Calculations on a sheet of CaH4ZnO4 (+1% biaxial strain in its plane) with DFT-PBE (remark: doubtful) yield a harmonic mean of the directional hole effective masses of 1.305 m0. Calculations on ordered Mg0.75Zn0.25Te (space group P-43m) (+2% biaxial strain in the (111) plane, other dimensions held) with DFT-PBE yield a harmonic mean of the directional hole effective masses of 0.344 m0, an E_strained − E_unstrained of 6.694 meV atom⁻¹ and a mean in-plane normal stress in the tension-positive convention of 1.569 GPa. With DFT-PBEsol, we obtain for CuLi2F3 (space group Immm) (at 4.5 GPa) a harmonic mean of the directional hole effective masses of 2.409 m0. Calculations on ordered W0.25Mo0.75O3 (space group Pm) with DFT (LDA) yield a harmonic mean of the directional hole effective masses of 1.722 m0. With AM05, we obtain for GaVO4 (gallium orthovanadate) (space group Cmmm) a harmonic mean of the directional hole effective masses of 1.868 m0. With r2SCAN+D3(BJ), we obtain for InB3N2As2 (space group Imm2) (remark: doubtful) a harmonic mean of the directional hole effective masses of 0.546 m0. With DFT-PBEsol, we obtain for HfZr2O6 (space group Immm) (at 12 GPa) (remark: doubtful) a harmonic mean of the directional hole effective masses of 0.692 m0. With DFT-PBE, we obtain for ordered In0.5Ga0.5P (space group P3m1) a harmonic mean of the directional hole effective masses of 0.181 m0.